Calculated properties

[r2SCAN ΔSCF on HSE06 geometries] (001)Si/SiO2 structure at 1.5% equibiaxial compressive strain, Si atom (bonded to 1 O at 1.66 Å and 3 Si at 2.28 to 2.54 Å; 1.3 Å from the defect's centre; 0.9 Å into the Si from the interface) at an O vacancy (charge 0; 0.4 Å into the Si from the interface) in a stack (remark: atoms' shifts narrowly missed their lab check; one small model of the interface; the frozen core made Si's shifts 12% too large in test molecules): core-level Si 2p binding-energy shift (relative to the mean line inside the Si without the defect) = 0.88 eV
[rev-vdW-DF2//r2SCAN+rVV10] hydroxylated (101) surface of α-cristobalite SiO2, 4.9 OH nm⁻², all single silanols, reaction O-H* + SiH4 → O-SiH3* + H2 (first ligand exchange), surface cell area 1.63 nm² (remark: not checked against measurements): adsorption energy before reaction (negative if bound) = -0.20 eV, reaction energy (from the separated reactants to the separated products) = -0.83 eV, reaction energy (from the separated reactants to the adsorbed products, before desorption) = -0.89 eV, desorption energy of the gaseous product = 0.06 eV
[r2SCAN] a-InGaZnO (In:Ga:Zn = 5:1:3), O atom (bonded to 2 In and 1 Ga; 3.40 Å from the defect) at an O vacancy (charge +2; the missing O was bonded to 2 In and 1 Zn; nearest metals Zn at 2.0 Å, In at 2.4 Å, In at 2.5 Å, In at 3.4 Å and In at 3.5 Å) (remark: such values missed their lab check; a learned potential made the glass): quadrupole coupling C_Q of ¹⁷O = 5.20 MHz, field-gradient asymmetry η = 0.61
[CCSD(T)//ωB97X-D3(BJ)] gas-phase ion-pair formation e⁻ + SiHEt3 → SiHEt2⁺ + C2H5⁻ + e⁻ (remark: not checked against measurements): thermochemical threshold energy at 0 K = 10.48 eV
[RPBE//rev-vdW-DF2] Al(CH3CH(CH2)CH3)2Cl* → Al(CH3CH(CH2)CH3)Cl* + CH3CH(CH2)CH3* on the Al/Sc-terminated Al3Sc(111) surface (remark: this method puts whole depositions too far uphill): reaction energy (each species adsorbed separately) = -0.06 eV
[HSE06 on r2SCAN+rVV10 geometries] a parallel bilayer of WS2 on MoS2 in AbA BcB stacking, sites lettered from the bottom, anions in capitals, strained to a common lattice, in an applied vertical field D/ε0, positive upward, atoms held fixed (remark: not checked against measurements): calculated band gap at -2 V/nm = 1.735 eV, calculated band gap at 0 V/nm = 1.592 eV, calculated band gap at 2 V/nm = 1.419 eV
[LAK on r2SCAN geometries] non-crystalline InGaZnO4, O atom (bonded to 1 In, 2 Ga and 1 Zn; 3.84 Å from the defect) at an O vacancy (charge +2; the missing O was bonded to 1 In, 1 Ga and 1 Zn; nearest metals In at 2.1 Å, Ga at 2.3 Å, Zn at 2.4 Å, In at 3.0 Å and In at 3.4 Å) (remark: such values missed their lab check; a learned potential made the glass): quadrupole coupling C_Q of ¹⁷O = -2.38 MHz
[r2SCAN-D4//ωB97X-D3(BJ)] Cl⁺ fragment ion production via e⁻ + VOCl3 → VOCl2 + Cl⁺ + 2e⁻ in the gas phase (remark: not checked against measurements): thermochemical threshold energy at 0 K = 16.71 eV
[r2SCAN-D4//ωB97X-D3(BJ)] polar dissociation of an isolated NbF5(C2H4) molecule to NbF4(C2H4)⁺ and F⁻ by electron impact (remark: not checked against measurements): thermochemical threshold energy at 0 K = 9.56 eV
[harmonic transition-state theory on rev-vdW-DF2] cyclo[C(CH2CH3)(SiH3)CHCHCHCH]* → cyclo[C(CH2CH3)(SiH2)CHCHCHCH]* + H* on Ni-terminated δ-Ni2Si(100) (axes b < a < c) (remark: this method missed its lab check on barriers; it probably has a faster way to split): log10 of the forward rate constant in s⁻¹ (200 °C) = 13.0, log10 of the forward rate constant in s⁻¹ (300 °C) = 13.1, log10 of the forward rate constant in s⁻¹ (400 °C) = 13.1, log10 of the backward rate constant in s⁻¹ (300 °C, per site at unit coverages) = 10.9, log10 of the reaction probability per collision from the gas (300 °C) = 0.0
[r2SCAN + spin-orbit coupling] CsCl-type YTl, r2SCAN-optimized geometry: product ρλ of resistivity and mean free path (constant mean free path) = 20.3 ×10⁻¹⁶ Ω m²
[PBE0-D3(BJ)//ωB97X-D3(BJ)] the gas-phase abstraction Ru(C2H5)Cp(CO)2 + H → Ru(C2H4)Cp(CO)2 + H2 (remark: the same calculation in ωB97M-V missed its lab check on transition metals' reaction enthalpies): reaction enthalpy at 298 K = -47.6 kJ/mol
[r2SCAN ΔSCF] a-InGaZnO (In:Ga:Zn = 5:1:6), In atom (neighbours O at 2.13, 2.18, 2.19, 2.21 and 2.34 Å; H at 2.01 Å; nearest metal Zn at 3.12 Å; 2.01 Å from the defect) at an O vacancy holding two H (charge 0; as two H on metals; the missing O was bonded to 3 In; nearest metals In at 2.0 Å, In at 2.4 Å, In at 2.5 Å, In at 2.6 Å and In at 3.1 Å) (remark: not checked against measurements; a learned potential made the glass; includes a lasting rearrangement of the glass): core-level In 3d binding-energy shift (relative to its element's mean in the defect-free film) = -0.17 eV
[PBEsol ΔSCF on r2SCAN geometries] α-Al2O3 (space group R-3c), Mg on Al's site next to a vacancy of O, charge -1, atom: Mg with 5 O at 1.96 to 2.19 Å, part of the defect (remark: such values missed their lab check, which had only other elements; the frozen core may make Mg's shifts 10 to 20% too large): core-level Mg 2p binding-energy shift (relative to Mg on Al's site at charge -1) = -0.04 eV
[r2SCAN ΔSCF on r2SCAN+rVV10 geometries] bare (110) face of RuAl, N atom (in C2H6N; bonded to 2 C, and to Al and Ru of the surface) of reacted Sn(NMe2)4 (split into C6H18N3Sn (on Al and Ru) and C2H6N (on Al and Ru)), coverage 1.00 × 10¹⁴ cm⁻² (remark: not checked against measurements; other products may be lower): core-level N 1s binding-energy shift (relative to N bonded to 2 C and Sn in gaseous Sn(NMe2)4, after adding the adsorbate-free surface's work function) = -0.46 eV, initial-state part of the N 1s shift (relative to N bonded to 2 C and Sn in gaseous Sn(NMe2)4, after adding the adsorbate-free surface's work function) = 1.80 eV, final-state (screening) part of the N 1s shift (relative to N bonded to 2 C and Sn in gaseous Sn(NMe2)4, after adding the adsorbate-free surface's work function) = -2.26 eV
[B2GP-PLYP-D3(BJ)//ωB97X-D3(BJ)] removal of one oxygen atom from an isolated RuO2(OH)2 molecule to leave RuO(OH)2 (remark: not checked against measurements; a ground state's spin is unsure): bond dissociation energy at 0 K = 4.63 eV